r²SCAN+rVV10 gives BaTh2TeSe4 (space group Pmc21) a mass fraction released as Se in the first step of 4.3 %.
rev-vdW-DF2 gives rhombohedral AgDyS2 (space group R-3m) a formation enthalpy of -1.37 eV/atom.
r²SCAN+rVV10 predicts that tetragonal F3OV (space group I-4) has a theoretical band gap of 3.49 eV.
PBE predicts that cubic Be4FeSi (space group F-43m) has a formation enthalpy of -0.24 eV/atom.
r²SCANh predicts that RaBaSe2 (space group R-3m) has a net magnetic moment μ of 0.00 μB/atom.
r²SCAN+U fit to orders gives tetragonal Mn7O12Si (space group P42/nmc) (transition: Curie) a mean-field Curie temperature from energy mapping of 368 K, a paramagnetic Curie temperature θp by total-energy mapping of magnetic orders of 355 K, a spin-wave bandwidth (total-energy mapping method) of 81 meV and a spin-wave stiffness D from energy mapping of 79 meV Å².
r²SCAN+rVV10 predicts that rhombohedral AgI6LiPd (space group R-3) has a formation enthalpy of -0.45 eV/atom.
PBE gives rhombohedral CaILa3Mn3 (space group R-3m) a formation enthalpy of 0.16 eV/atom.